DFT (r2SCAN) gives Br on F's site in orthorhombic YF3 in Pnma (on the 4c site with 3 Y + 8 F neighbours at a mean 2.63 Å) a m_loc(Br), q = +1, PAW-sphere projection of 0.56 μ_B and a m_loc(Br), q = -3, PAW-sphere projection of 0.00 μ_B.